ScAlN2 [Pna21, no. 33]
functional: PBE
density: 3.356 g cm⁻³
average nearest-neighbor distance: 1.947 angstrom
lattice parameter along the a axis: 5.785 angstrom
b: 6.790 angstrom
cell parameter along the c axis: 5.037 angstrom
shortest interatomic distance involving Al: 1.891 angstrom